Calculated properties

crystal & space group & case & functional & remark & result \\
\hline
clean Mo(110) & - & reaction Hf(NMe2)4 → Hf(NMe2)3* + NMe2* (Hf(NMe2)4 = tetrakis(dimethylamido)hafnium) at a full inhibitor layer of butanal (bound by butanal → C4H7O* + ½ H2; 5.9 per nm²), less one molecule per cell,, surface cell area 1.54 nm², p = 10 Pa & transition-state theory on optB88-vdW//r²SCAN+rVV10 & not checked against measurements; from a constrained structure, not a true saddle; the final products' energy is unknown; with estimated vibrations & lg(r_net / s⁻¹) per site, competing pathways excluded, T = 150 °C -56.4; lg(r_net / s⁻¹) per site, competing pathways excluded, T = 250 °C -46.8; lg(r_net / s⁻¹) per site, competing pathways excluded, T = 350 °C -40.3 \\
the reaction CHCCHO* → CHCCH* + O* on Cu(111) & - & - & optB88-vdW//rev-vdW-DF2 & the same calculation in rev-vdW-DF2 missed its lab check & reaction barrier measured from the adsorbed reactant 1.70 eV; E_TS relative to the gas-phase reactant 0.03 eV \\
Si(111), with one CH3 on each top Si atom & - & etch step (*Si)3Si(CH3) + HF(g) → (*Si)3SiF + CH4(g) (HF replacing CH3), 1.15 nm² cell & transition-state theory on HSE06-D3(BJ)//r²SCAN+rVV10 & r2SCAN+rVV10 missed its lab check on barriers & log₁₀ of the barrier-crossing rate (s⁻¹ per free site) from the gas phase at 25 °C and 1 Torr -30.5; log₁₀ of the barrier-crossing rate (s⁻¹ per free site) from the gas phase at 250 °C and 1 Torr -16.1; log₁₀ of the barrier-crossing rate (s⁻¹ per free site) from the gas phase at 600 °C and 1 Torr -8.3; log₁₀[k(25 °C)/s⁻¹] for reaction from the adsorbed complex -23.5 \\
5-atom Ta nucleus on a Ti(0001) substrate & - & without surface reaction & r²SCAN+rVV10 & this method missed its lab check; the slab's magnetism may be an artefact & energy of the heaped or upright form less the flat-lying form 1.29 eV \\
SiOₓ (amorphous, x = 1.75, cell formula Si40O70) & - & reaction Si-O + H2O → Si-OH + H-O of one molecule with one Si-O bond, one typical bond, r = 1.62 Å, θ(Si–O–Si) = 127°, nearest neighbors of attacked Si: 4 O, of leaving O: 2 Si & r²SCAN+rVV10 & the glass is a bond-switching model & zero-point energy correction to the pre-reaction complex energy (relative to the free gas and the empty glass) 0.06 eV; zero-point correction to E_TS, with the free gas and the empty glass as reference 0.00 eV; ZPVE contribution to the reaction energy ΔE_r (w.r.t. the gas-phase reactant and guest-free glass) 0.10 eV \\
C occupying an interstitial site at the (011) twin boundary of C54-structured TiSi2 & - & 0.88 at./nm² of solute, a < b < c & PBEsol + Landauer transport & the same calculation in r2SCAN missed its lab check on pure metals' clean boundaries & solute-induced increase in specific grain boundary resistance 0.344 fΩ m²; RA product 1.12 fΩ m²; mean electron reflection probability 40.7 %; G/A (Landauer) 0.3626 ×10¹⁵ S/m² \\
Nb3Be2 & P4/mbm & - & TASK & not checked against measurements & product of bulk resistivity and electron mean free path for current along a, with constant mean free path 10.8 ×10⁻¹⁶ Ω m²; resistivity–mean free path product for transport along c, constant-λ approximation 7.56 ×10⁻¹⁶ Ω m²; (ρ₀λ)_avg, average over transport directions, constant mean free path 9.44 ×10⁻¹⁶ Ω m² \\
RuAl & Pm-3m & randomly placed Al atoms on Ru sites, 6.1 per 100 lattice sites, or 12% of the Ru sites & PBEsol & - & root-mean-square displacement of atoms from their ideal lattice positions 0.13 Å; largest principal strain against the perfect crystal at equal volume (in any cell, uncertain by up to 2 points) 0.7 % \\
bare Ru(0001) & - & F atom (bonded to N; one of 3 alike) of intact adsorbed NF3, coverage 0.99 per nm² & r²SCAN on r²SCAN+rVV10 geometries & at best metastable, as a reacted form is lower & atoms-in-molecules (AIM) charge on F in the ground state -0.30 e; final-state Bader charge of F, including the core-hole charge 0.11 e; gain in QTAIM electron population of the adsorbate due to the core hole (exaggerates the charge transfer) 0.81 \\
amorphous SiO2 with 4.1 OH per nm² & - & etch step (*O)3Si(OH) + HF(g) + HF(g) → (*O)2SiF(OH) + *OH + HF(g) (HF breaking the Si-O back bond, with a second HF as the proton's relay), at a site where one Si atom starts bonded to O at 1.60, O at 1.63, O at 1.64, O at 1.64 Å, 1.45 nm² cell & r²SCAN+rVV10 & one patch of a glass that a learned potential made; one site of one small amorphous model; the surface is metastable, as it has a lower form & difference in zero-point energy between the transition state and the adsorbed state (TS minus adsorbed) -0.04 eV; ZPE(TS) − ZPE(separated reactants) 0.12 eV; zero-point vibrational energy correction to the coadsorption energy of both reactants before reaction 0.16 eV; difference in zero-point vibrational energy between the separated products and the separated reactants 0.11 eV \\
CuAu-ordered GaAlAs2 & P-4m2 & Ga-site Li, chemically ordered alloy & r2SCAN & - & Bader charge of the Li atom in charge state -1 0.85 e; Bader charge of the Li atom in charge state -2 0.85 e \\
wurtzite AlN with Gd on 33.3% of the cation sites & - & (0001) film at +3% biaxial strain, one quasi-random Al32Gd16N48 cell & r2SCAN & the same calculation in r2SCAN+rVV10 missed its lab check & square of the thickness-mode electromechanical coupling factor k_t 15.0 % \\
Co & P63/mmc & decohesion at a (0001) layer of ruthenium atoms substituting for cobalt, 4.78 Ru atoms/nm² (1 per 4 primitive surface cells), charge-neutral supercell, cleaved between atomic layers 1.98 Å apart & r²SCAN on rescaled PBEsol geometries & not checked against measurements & change in rigid work of separation per Ru atom relative to the pure crystal -0.13 eV; σ_max of the rigid traction–separation curve (estimated at the PBEsol peak position) 33.7 GPa; relative change in cohesive strength vs. the pure crystal (estimated at the separation where the PBEsol traction peaks) -2.8 % \\
the gas-phase dissociative electron attachment e⁻ + PH → P + H⁻ & - & - & PBE0-D3(BJ)//ωB97X-D3(BJ) & not checked against measurements & thermochemical reaction threshold ΔE(0 K) 2.47 eV \\
Σ3 (112)[1-10] symmetric tilt grain boundary in diamond-cubic Ge & - & - & PBEsol & not checked against measurements & γ_GB 0.314 J/m^2 \\
nitrogen vacancy in a stack of a-Al2O3 between two TaN(001) electrodes & - & site in the electrode's interface layer (interface 1), CN(Al) = 1, CN(Ta) = 5, 8.0×10¹³ cm⁻² & r2SCAN & one site in one model & shortest Ta···Ta distance across the vacancy site 2.78 Å \\
Cu native-oxide surrogate, Cu2O(100) with 5.6 bridging OH per square nanometer & - & reaction O-H* + HfCp(OMe)3 → O-Hf(C5H5)(OMe)2* + MeOH (HfCp(OMe)3 = (cyclopentadienyl)trimethoxohafnium), in-plane cell area 1.43 nm² & rev-vdW-DF2//r²SCAN+rVV10 & r2SCAN+rVV10 missed its lab check on barriers & activation barrier from the adsorbed state 0.16 eV; TS energy relative to separated reactants -0.76 eV \\
Ti–O bond scission in TiF3-OTi(OH)3, a molecular model of TiO2, via acidic hydrolysis with H3O⁺ in water & - & 3 additional explicit water molecules, 1 M etchant, hydrolysis & ωB97M-V/SMD//B3LYP-D4 & this method missed its lab check; probably too high, as the hydronium must stay beside the bond; the metal has fewer neighbors than in many solids, so may react far more easily than its film; the metal may hold too few waters; ωB97M-V's barriers on metals are below measured ones; forms with a further bridge, which can be much lower, were left out & gas-phase electronic contribution to the activation free energy at 25 °C 107.5 kJ mol⁻¹; continuum solvation contribution to the Gibbs energy of activation at 25 °C -29.6 kJ mol⁻¹; zero-point correction to the Gibbs free energy barrier at 25 °C -16.2 kJ mol⁻¹; finite-temperature enthalpy correction to the Gibbs free energy barrier (without ZPVE) at 25 °C 2.2 kJ mol⁻¹; entropic barrier −TΔS‡ at 25 °C -6.4 kJ mol⁻¹ \\
bare tetragonal SrTiO3(001), TiO2-ended & - & etch step *Ti + *OH + HCl(g) → *Ti-Cl + H2O(g) (HCl turning OH into H2O, with its Cl going to Ti; once the site has reacted with 1 HCl), 1.21 nm² cell & RPBE//r²SCAN+rVV10 & not checked against measurements; a barrierless path may exist; a better way to the gas may need less; the barrier may be largely the molecule's release from another site & overall barrier height with desorption, max(E_j − E_i) for state j after state i 0.41 eV \\
m-HfO2 & - & Hf-site Sn, charge -1, spin 1/2, about C1 symmetry, nucleus: O with 2 Hf at 2.02 to 2.10 Å and 1 Sn at 2.09 Å, 2.09 Å from the atom with the most spin & r²SCAN on HSE06 geometries & this charge is never the stable one; in a test radical the isotropic part was over 25% off the all-electron value & Fermi contact hyperfine coupling a_iso of ¹⁷O -75.9 MHz; ¹⁷O dipolar hyperfine coupling T (A∥ = a_iso + 2T) -9.68 MHz \\
amorphous InGaZnO4 & - & O atom (neighbours Ga at 1.82 Å (which has 4 O), Zn at 1.91 Å (4 O), Zn at 2.01 Å (4 O); 3.04 Å from the defect) at an O vacancy holding one H (charge +1; as H on metal; the missing O was bonded to 1 Ga and 3 Zn; nearest metals Zn at 1.8 Å, Zn at 1.9 Å, Zn at 2.6 Å, Ga at 3.0 Å and In at 3.4 Å) & r2SCAN & not checked against measurements; a learned potential made the glass; without the cell's charged background, about 0.2 eV higher per unit of positive charge; with the core hole its sign may differ & initial-state O 1s core-level binding energy shift relative to the O average in the defect-free film -0.48 eV; initial-state O 1s core-level binding energy shift relative to the same atom in the defect-free structure -0.65 eV \\
gaseous Nb(NEt2)3⁺ & - & rearranged, cation of: tris(diethylamido)niobium & ωB97M-V//ωB97X-D3(BJ) & - & GS spin multiplicity 2 \\
(10-10) surface of GaN with one OH group bonded to each outermost gallium and one hydrogen atom to each outermost nitrogen & - & band of the Ga-O stretch of OH bonded to Ga (mixed with the antisymmetric Ga-N stretch of NH bonded to three Ga; skeletal bend at NH bonded to three Ga; 6 modes per cell), 1.0 nm² per periodic cell & rev-vdW-DF2 & - & average bond length for the stretching mode 1.843 Å \\
alpha-Bi2Te3 & - & Bi-site C & HSE06 & - & d_NN(C–Te) at q = +3 2.07 Å; distance of the C atom from the lattice site, charge +3 1.42 Å; d_NN(C–Te) at q = +1 2.06 Å; distance of the C atom from the lattice site, charge +1 1.44 Å; d_NN(C–Te) at q = 0 2.11 Å; distance of the C atom from the lattice site, charge 0 1.25 Å \\
amorphous In-Ga mixed oxide with a molar In-to-Ga ratio of 1:5 & - & Ga atom (bonded to 4 O; 3.99 Å from the defect) at an O vacancy holding one H (charge +1; as H on metal; the missing O was bonded to 3 Ga; nearest metals Ga at 1.8 Å, Ga at 2.2 Å, Ga at 2.3 Å, Ga at 2.8 Å and Ga at 3.4 Å) & HSE06 on r²SCAN geometries & such values missed their lab check; a learned potential made the glass & NQCC C_Q for Ga-71 -13.2 MHz \\
Ta6Ga5 & P63/mmc & after r2SCAN structural relaxation & LAK + Boltzmann transport with a constant mean free path & not checked against measurements & transverse orbital magnetoresistance Δρ/ρ at Bλ = 100 T nm (averaged over three axes) 2.5 %; transverse orbital magnetoresistance Δρ/ρ at Bλ = 1000 T nm (averaged over three axes) 58 %; ordinary (orbital) longitudinal magnetoresistance averaged over three axes at a field–mean-free-path product of 100 T nm 1.4 %; ordinary (orbital) longitudinal magnetoresistance averaged over three axes at a field–mean-free-path product of 1000 T nm 23 % \\
gas-phase reaction AuCl(NH3) → AuCl + NH3 & - & - & a collision-limit estimate on ωB97M-V//PBE0-D3(BJ) & not checked against measurements & log₁₀ of the upper-bound high-pressure-limit rate coefficient in s⁻¹ at 200 °C -2.6; log₁₀ of the upper-bound high-pressure-limit rate coefficient in s⁻¹ at 300 °C 0.9; log₁₀ of the upper-bound high-pressure-limit rate coefficient in s⁻¹ at 400 °C 3.3 \\
the aqueous cleavage of the Si-Si bond of Si(SiH3)(PH2)(OH)-SiH3 (a cluster model of silicon with phosphorus) by water & - & 3 further explicit waters, in pure water, associative path & r²SCAN-D4/SMD//B3LYP-D4 & this method missed its lab check; in ωB97M-V/SMD it lies below a neighboring minimum, so is no barrier from that side & free energy of TS1 with respect to the isolated reactants at 25 °C (Si–O formation with 2 H transfers) 81.6 kJ mol⁻¹ \\
monoclinic (P21/c) Hf0.5Zr0.5O2 with Ge on 3.12% of the cation sites & - & stress-free, one quasi-random Zr16Hf15GeO64 cell & r²SCAN+rVV10 & - & density (ρ) 7.851 g cm⁻³; effective polar phonon wavenumber 347 cm^-1 \\
gas-phase dissociative electron attachment e⁻ + 4-MeOC6H4NH2 → C6H6N⁻ (SMILES Nc1cc[c]cc1) + OCH3 & - & parent molecule: 4-methoxyaniline & ωB97M-V//ωB97X-D3(BJ) & not checked against measurements & thermochemical reaction threshold ΔE(0 K) 3.27 eV \\
O vacancy near the amorphous HfO2/amorphous SiO2 interface & - & 5.4 Å into the amorphous SiO2 from interface 1, total charge 0, reaction: Si-Si + H2 → Si-H + H-Si & r²SCAN + harmonic transition-state theory & one path at one site in one model; only H's modes are counted; no tunnelling; not checked against measurements & KIE (k_H/k_D) of the forward reaction at 125 °C 1.4; KIE (k_H/k_D) of the forward reaction at 400 °C 1.7 \\
Cl-passivated Si(001)-(2×1) & - & neutral Ge atom on Si's site, in-plane supercell area 2.36 nm² & rev-vdW-DF2//r²SCAN+rVV10 & r2SCAN+rVV10 missed its lab check & segregation energy from the ninth to the top atomic layer, negative if favourable 0.28 eV; ΔE(9→2), negative when favorable -0.04 eV; energy of the atom in the third layer between the dimer rows relative to the ninth layer -0.03 eV; E_seg, 9th → 3rd layer, under a dimer row (negative if favorable) 0.01 eV; layer-9-to-layer-4 segregation energy, inter-row position, negative values favour segregation -0.04 eV; E_seg, 9th → 4th layer, under a dimer row (negative if favorable) 0.04 eV \\